{"compound": "C5HfTi4 (110) surface", "space_group": "No. 87", "system": "d_slab = 9.8 Å", "method": "r2SCAN meta-GGA", "mean distance to the nearest neighbour [Å]": 2.057, "distance between the film's outermost nuclei [Å]": 8.830, "shortest distance between two atoms [Å]": 1.926}
{"compound": "Ge4MoRu (010) surface", "space_group": "No. 11", "system": "d_slab = 7.0 Å", "method": "r2SCAN meta-GGA", "mean distance to the nearest neighbour [Å]": 2.511, "distance between the film's outermost nuclei [Å]": 5.586, "shortest distance between two atoms [Å]": 2.403}
{"compound": "Ru2Ir3Co2", "space_group": "C2/m", "system": "(100) surface, 13.0 Å film", "method": "r2SCAN meta-GGA", "mean distance to the nearest neighbour [Å]": 2.545, "distance between the film's outermost nuclei [Å]": 12.19, "shortest distance between two atoms [Å]": 2.486}
{"compound": "Al3Ni4Zn (110) surface", "space_group": "No. 123", "system": "d_slab = 8.1 Å", "method": "r2SCAN meta-GGA", "mean distance to the nearest neighbour [Å]": 2.415, "distance between the film's outermost nuclei [Å]": 6.238, "shortest distance between two atoms [Å]": 2.347}
{"compound": "Cu4P2Sc", "system": "(11-20)-oriented slab, approximately 8 Å thick, indexed in the ordered unit cell, with Au on the outermost Cu sites", "method": "GGA-PBEsol", "mean distance to the nearest neighbour [Å]": 2.358, "height between the outermost atoms [Å]": 7.184, "distance from a replaced site to the nearest atom of the rest of the film [Å]": 2.322}
{"compound": "Pd2Sn3 (0001) surface", "space_group": "No. 194", "system": "d_slab = 6.5 Å", "method": "r2SCAN meta-GGA", "mean distance to the nearest neighbour [Å]": 2.699}
{"compound": "CoF6Pt (10-10) surface", "space_group": "No. 148", "system": "d_slab = 5.8 Å", "method": "r2SCAN meta-GGA", "mean distance to the nearest neighbour [Å]": 1.903, "distance between the film's outermost nuclei [Å]": 7.058, "shortest distance between two atoms [Å]": 1.712}
{"compound": "MgSSe3Zn3 (11-20) surface", "space_group": "No. 156", "system": "d_slab = 4.0 Å", "method": "HSE06 hybrid DFT", "mean distance to the nearest neighbour [Å]": 2.355, "distance between the film's outermost nuclei [Å]": 2.602, "shortest distance between two atoms [Å]": 2.261}
{"compound": "BaBiIn3 (100) surface", "space_group": "No. 107", "system": "d_slab = 4.9 Å", "method": "GGA-PBEsol", "mean distance to the nearest neighbour [Å]": 3.115, "shortest distance between two atoms [Å]": 2.901}
{"compound": "AsAuCa", "system": "(11-20)-oriented slab, approximately 11 Å thick, indexed in the ordered unit cell, with Sb on the outermost As sites", "method": "GGA-PBEsol", "mean distance to the nearest neighbour [Å]": 2.702, "height between the outermost atoms [Å]": 9.694, "distance from a replaced site to the nearest atom of the rest of the film [Å]": 2.605}
{"compound": "Rh3Ru (100) surface", "space_group": "No. 139", "system": "d_slab = 3.8 Å", "method": "r2SCAN meta-GGA", "mean distance to the nearest neighbour [Å]": 2.497, "distance between the film's outermost nuclei [Å]": 2.719, "shortest distance between two atoms [Å]": 2.465}
{"compound": "Co2SnZr2", "system": "(100)-oriented slab, approximately 11 Å thick, indexed in the ordered unit cell, with Mn on the outermost Co sites", "method": "GGA-PBEsol", "mean distance to the nearest neighbour [Å]": 2.606, "height between the outermost atoms [Å]": 9.504, "distance from a replaced site to the nearest atom of the rest of the film [Å]": 2.689}
{"compound": "Rb4SSe", "space_group": "R-3m", "system": "(11-20) surface, 11.0 Å film", "method": "HSE06 hybrid DFT", "mean distance to the nearest neighbour [Å]": 3.320, "distance between the film's outermost nuclei [Å]": 8.482, "shortest distance between two atoms [Å]": 3.249}
{"compound": "S4SeSr5 (100) surface", "space_group": "No. 12", "system": "d_slab = 18.4 Å", "method": "HSE06 hybrid DFT", "mean distance to the nearest neighbour [Å]": 2.910, "distance between the film's outermost nuclei [Å]": 17.07, "shortest distance between two atoms [Å]": 2.731}
{"compound": "AlPo2Tl (101) surface", "space_group": "No. 140", "system": "d_slab = 5.4 Å", "method": "GGA-PBEsol", "mean distance to the nearest neighbour [Å]": 2.876, "distance between the film's outermost nuclei [Å]": 3.485, "shortest distance between two atoms [Å]": 2.728}
{"compound": "B2CCeRh2 (100) surface", "space_group": "No. 139", "system": "d_slab = 3.8 Å", "method": "r2SCAN meta-GGA", "mean distance to the nearest neighbour [Å]": 1.856, "distance between the film's outermost nuclei [Å]": 1.916, "shortest distance between two atoms [Å]": 1.492}
{"compound": "BaCuSbSe3 (010) surface", "space_group": "No. 11", "system": "d_slab = 8.2 Å", "method": "HSE06 hybrid DFT", "mean distance to the nearest neighbour [Å]": 2.604, "distance between the film's outermost nuclei [Å]": 6.874, "shortest distance between two atoms [Å]": 2.357}
{"compound": "Cu2Ti (10-10) surface", "space_group": "No. 194", "system": "d_slab = 4.2 Å", "method": "r2SCAN meta-GGA", "mean distance to the nearest neighbour [Å]": 2.432, "distance between the film's outermost nuclei [Å]": 2.879, "shortest distance between two atoms [Å]": 2.376}
{"compound": "CrRh2 (010) surface", "space_group": "No. 63", "system": "d_slab = 20.5 Å", "method": "r2SCAN meta-GGA", "mean distance to the nearest neighbour [Å]": 2.597, "distance between the film's outermost nuclei [Å]": 19.12, "shortest distance between two atoms [Å]": 2.561}
{"compound": "RhPd5", "space_group": "Cmmm", "system": "(010) surface, 11.6 Å film", "method": "r2SCAN meta-GGA", "mean distance to the nearest neighbour [Å]": 2.720, "distance between the film's outermost nuclei [Å]": 9.624, "shortest distance between two atoms [Å]": 2.714}
{"compound": "BaNiO2 (100) surface", "space_group": "No. 63", "system": "d_slab = 5.6 Å", "method": "r2SCAN meta-GGA", "mean distance to the nearest neighbour [Å]": 1.999, "distance between the film's outermost nuclei [Å]": 4.220, "shortest distance between two atoms [Å]": 1.788}
{"compound": "Co5Pt4Ni4", "space_group": "I4/m", "system": "(101) surface, 10.2 Å film", "method": "r2SCAN meta-GGA", "mean distance to the nearest neighbour [Å]": 2.458, "distance between the film's outermost nuclei [Å]": 9.671, "shortest distance between two atoms [Å]": 2.411}
{"compound": "Cu2IrNi (110) surface", "space_group": "No. 99", "system": "d_slab = 9.2 Å", "method": "r2SCAN meta-GGA", "mean distance to the nearest neighbour [Å]": 2.469, "distance between the film's outermost nuclei [Å]": 7.340, "shortest distance between two atoms [Å]": 2.426}
{"compound": "Co9NbTa2 (0001) surface", "space_group": "No. 166", "system": "d_slab = 18.5 Å", "method": "GGA-PBEsol", "mean distance to the nearest neighbour [Å]": 2.465, "distance between the film's outermost nuclei [Å]": 16.42, "shortest distance between two atoms [Å]": 2.404}